compound & space group & system & theory & remark & result \\
\hline
tetragonal IrRu$_2$Si$_3$ & P4/mmm, tetragonal & (101) facet, 11.2 Å thick & optB86b-vdW & - & N(E) within ~0.2 eV of E$_F$ 0.345 states/eV per atom \\
trigonal NO$_3$Zr$_{12}$ & P312, trigonal & - & r²SCAN & - & calculated density 6.639 g/cm³; mean NN distance 2.290 angstrom; unit-cell parameter a 5.684 angstrom; c 10.34 angstrom; average distance between O and its 6 nearest neighbours 2.300 angstrom; average distance between N and its 6 nearest neighbours 2.278 angstrom \\
cubic ordered Sr$_{0.25}$Ca$_{0.75}$O & Pm$\bar{3}$m, cubic & Y$_{\mathrm{Sr}}$ center, 1 of 8 replaced & HSE06 & - & computed widest gap in the density of states around E$_F$ 4.921 eV; computed highest occupied to lowest unoccupied eigenvalue gap 0.000 eV \\
MnCo3 & I4/mmm & - & PBEsol & doubtful & volume per atom 10.3 A^3/atom \\
cubic Pd$_3$Se$_4$Y & Pm$\bar{3}$n, cubic & neutral O$_{\mathrm{i}}$ center, simulation box of 32 atoms & AM05 & doubtful & total spin magnetic moment of the cell 0.461 μ_B; largest on-site spin moment 0.269 μ_B \\
CaO3 & - & (010) film, about 9 Å thick, with S for the outermost O & LDA & - & valence band maximum below the vacuum level 6.22 eV \\
orthorhombic ordered Sc$_{0.6}$In$_{0.2}$Ga$_{0.2}$N & Imm2, orthorhombic & Cd$_{\mathrm{In}}$ center, 1 of 5 replaced & PBEsol & - & computed widest gap in the density of states around E$_F$ 0.977 eV; computed highest occupied to lowest unoccupied eigenvalue gap 0.000 eV \\
hexagonal Si$_3$Yb$_5$ & P6$_3$/mcm, hexagonal & (10$\bar{1}$1) facet, 7.1 Å thick & PBEsol & doubtful: the cells may differ in a second way, such as a distortion that only some of them made, so their differences needn't come from the stated change & work function Φ 3.21 eV \\
CaScSe2 & P4/nmm & neutral C interstitial, 32-atom cell, from the pure elements & rVV10 & doubtful: it includes the strain energy of another functional's geometry & E$_{form}$ 2.26 eV \\
monoclinic Fe$_4$Ni$_5$Pt$_3$ & Pm, monoclinic & neutral v$_{\mathrm{Fe}}$ center (next to 2 Fe, 6 Ni and 4 Pt), simulation box of 24 atoms & HSE06 & doubtful: the cells may be in different spin or electronic states, so their differences needn't come from the stated change & N(E) within ~0.4 eV of E$_F$ 0.273 states/eV per atom; spin polarisation in the vicinity of the Fermi level -38.80 %; total spin magnetic moment of the cell 34.5 μ_B; largest on-site spin moment 3.498 μ_B \\
orthorhombic AgAu$_4$Pt & Cmc2$_1$, orthorhombic & (010) facet, 14.8 Å thick & r²SCAN & - & work function Φ 5.04 eV \\
ScRu4Sn6 & I-42m & (001) surface, 14.6 Å film & LDA & doubtful: it includes the strain energy of another functional's geometry & specific surface energy 1.75 J/m2 \\